Simulation summary

- ordered Cs2AuSb0.5P0.5 (Amm2): vdW-DF-cx (remark: doubtful: it includes the strain energy of another functional's geometry) formation energy per atom -0.51 eV per atom
- Sc2InS (R3m): optB86b-vdW (remark: doubtful: it includes the strain energy of another functional's geometry) formation energy per atom -1.25 eV per atom
- In6BP2Sb5 (R3m): PBEsol formation energy per atom 0.16 eV per atom
- C10H18Br2N4Se2Sn (P-1): MACE-MPA-0+D3(BJ) (machine-learned potential) formation energy per atom -0.22 eV per atom
- TiCu6Al5 (Cmmm): HSE06 formation energy per atom -0.18 eV per atom
- Hf3Al (Pm-3n): AM05 formation energy per atom -0.16 eV per atom
- Ge5Si4C (Imm2): OFR2 (remark: doubtful: it includes the strain energy of another functional's geometry) formation energy per atom 0.20 eV per atom
- BaTeBr (Immm): PET-OMAD-S (machine-learned potential) formation energy per atom -1.75 eV per atom
- Al3PBi2 (P4/mmm): r2SCAN formation energy per atom 0.29 eV per atom
- HfCoAl5 (P4/mmm): r2SCAN formation energy per atom -0.45 eV per atom
- Ag3TeSe4 (C2/m): PET-OMAD-S (machine-learned potential) formation energy per atom -0.04 eV per atom
- Mg3Y2Co2 (C2/m): vdW-DF-C09 (remark: doubtful: it includes the strain energy of another functional's geometry) formation energy per atom -0.09 eV per atom
- LaAuAl (C2/m): HSE06 formation energy per atom -0.70 eV per atom
- Hf2RhAu3 (P4mm): optB86b-vdW formation energy per atom -0.71 eV per atom
- YLa3O6 (R-3): r2SCAN formation energy per atom -3.71 eV per atom
- Cu2TiS3 (Cc): WC (remark: doubtful: it includes the strain energy of another functional's geometry) formation energy per atom -0.76 eV per atom